First-principles data

According to transition-state theory on optB88-vdW//r2SCAN+rVV10 (no better than guessing on published processes), the initial uptake of bis(ethylcyclopentadienyl)ruthenium after the inhibitor (dimethylamino)trimethylsilane (100 Pa; a layer with a one-molecule gap in each cell wherever it stays) on bare Ru(0001) versus α-cristobalite SiO2(101) with 4.9 single silanols per nm² (under 10 Pa of precursor) (remark: r2SCAN+rVV10 missed its lab check on sticking probabilities; first steps on ideal surfaces, not a film's selectivity; this approach missed its lab check on selectivity; uptake on Ru(0001) may be too high; uptake on hydroxylated cristobalite is rough) has a log10 of the uptake rate on Ru(0001) over that on hydroxylated cristobalite (150 °C) of 22.8, a log10 of the uptake rate on Ru(0001) over that on hydroxylated cristobalite (250 °C) of 19.7 and a log10 of the uptake rate on Ru(0001) over that on hydroxylated cristobalite (350 °C) of 17.7.